Compound, Symmetry, System, Method, Remark, Result, lab value
alpha-tin(II) sulfide, -, uniaxial strain ε = -2% along [001], HSE06, -, computed band gap 1.37 eV, unstrained SnS (Pnma): band gap = 1.1 eV
monoclinic Al3GaGeO8, "Cm, no. 8", -, DD-r2SCANH, -, computed band gap 7.38 eV, -
Ta6NiPt3, Amm2, -, mBEEF, -, computed band gap 0.00 eV, -
hexagonal lithium peroxide, "P-6m2, no. 187", -, HSE06+BSE, -, electron–hole binding energy of the lowest direct excitonic state 2.785 eV, -
Cu4AlGaS6, Cm, -, MS-B86bl, -, "near-Fermi-level density of states (DOS, window half-width ≈ 0.4 eV) 0.519 states/eV per atom", -
cubic magnesium aluminum nitride (Mg6Al2N), "Fm-3m, no. 225", keeping the Mg6Ga2N lattice, WC, -, "near-Fermi-level density of states (DOS, window half-width ≈ 0.2 eV) 0.436 states/eV per atom", -
monoclinic Ag2CdSiSSe3, "Cm, no. 8", under biaxial strain of -1% in the (001) plane, r²SCAN, -, lowest optical-branch frequency at the BZ center (negative for an imaginary mode) 29.22 cm⁻¹, -
cubic MgTiIrAl intermetallic, "F-43m, no. 216", under biaxial strain of +2.4% in the (001) plane, TASK, -, computed lowest direct bandgap 1.762 eV, -
monoclinic ordered Ga0.25In0.75As, "P2/m, no. 10", -, GGA-PBEsol, -, average volume per atom 21.9 Å³ per atom, -
tetragonal calcium tungsten oxide, "I4_1/a, no. 88", -, HSE06, -, computed lowest direct bandgap 5.711 eV, -
orthorhombic TaCuAl intermetallic, "Imma, no. 74", -, HSE06, -, lowest optical-branch frequency at the BZ center (negative for an imaginary mode) 116.7 cm⁻¹, -
VPt, P4/mmm, +2% biaxial strain in the (001) plane, HSE06, -, computed band gap 0.00 eV, -
monoclinic CdSnGeZnO4, "Pm, no. 6", +1.5% [010]/[001] shear strain, optB86b-vdW, -, strain energy per atom 0.273 meV/atom; stress in shear 0.387 GPa, -
trigonal Mo4W5 intermetallic, "P-3m1, no. 164", -, r²SCAN, -, calculated density 15.24 g/cm³; mean distance to the closest neighbouring atom 2.729 Å; lattice parameter a 4.474 Å; c-axis lattice parameter 8.191 Å; ⟨d⟩ from the Mo site to its 14 NNs 2.918 Å, -
ilmenite-type magnesium metastannate, -, -, HSE06, -, lattice parameter a 5.256 Å; c-axis lattice parameter 14.11 Å; calculated density 5.639 g/cm³; mean distance to the closest neighbouring atom 2.033 Å, a = 5.234 Å (rhombohedral)
rhombohedral ordered Hg0.4Zn0.6S, "R3m, no. 160", "+2% [11-20] uniaxial strain, lateral dimensions fixed", Stillinger-Weber (force field), -, lowest optical-branch frequency at the BZ center (negative for an imaginary mode) 29.48 cm⁻¹, -
orthorhombic ordered Sn0.625Si0.375, "Amm2, no. 38", -, MACE-MPA-0 (machine-learned potential), -, ΔHf 0.14 eV per atom, -
cubic Cr3Al intermetallic, "Fm-3m, no. 225", keeping the Co3Al lattice, HSE06, doubtful, largest local spin magnetic moment μ_spin 2.791 μB, -
tetragonal LaPtAl3 intermetallic, "I4mm, no. 107", -, GGA-PBEsol, -, C33 162.1 GPa; C44 49.05 GPa; directionally averaged bare plasma frequency 4.244 eV; in-plane Drude plasma frequency 4.399 eV; Drude plasma energy ħω_p along the c axis 3.917 eV; directionally averaged resistivity–mean free path product 14.96 10⁻¹⁶ Ω m², -
tetragonal Zr2Ir intermetallic, "I4/mmm, no. 139", -, r²SCAN, -, average volume per atom 19.3 Å³ per atom, -
CaC2N2Se2, C2/c, -, optB88-vdW, -, computed band gap 2.99 eV, -
monoclinic MgCu2SiSeTe3, "Cm, no. 8", under biaxial strain of +2.25% in the (001) plane, HSE06, -, average volume per atom 26.9 Å³ per atom, -
SrCuBiF, P4/nmm, -, HSE06, -, average volume per atom 22.0 Å³ per atom, -
CaCd2ZnSe4, R3m, -, GGA-PBEsol, -, average volume per atom 28.0 Å³ per atom, -